According to GGA-PBEsol, Y₂Sc₂GaN₅ in R3m, No. 160 ((0001) biaxial strain, ε = -3%) has an E(ε) − E(0) of 31.13 meV/atom and an average in-plane stress (tensile positive) of -14.26 GPa.

According to MACE-MPA-0 (machine-learned potential), ordered Sn₀.₂₅Ge₀.₅Si₀.₂₅O₂ in C2/m, No. 12 ((001) biaxial strain, ε = +3%) has an E(ε) − E(0) of 20.21 meV/atom and an average in-plane stress (tensile positive) of 10.59 GPa.